Calculated properties

Si hopping along O-Si⁴⁺-O at a Si(110)/SiO2 interface, model A (around 1: Si-O-Si 125° and 138°) at +3.2% strain by r²SCAN (CP2K, relaxed) → defect formation energy relative to the atom in c-Si 3.56 eV